EAM (force field) predicts that Pt5PdCo2 (space group I4/mmm, tetragonal) (+2.4% [001] uniaxial strain, lateral dimensions fixed) (remark: without LO-TO splitting) has an ω_max(Γ) of 220 cm⁻¹.